Calculated properties

Hf2ZrNi4As4 (I-42m)
functional: MACE-MPA-0 (machine-learned potential)
cell volume per atom: 17.2 Å³ per atom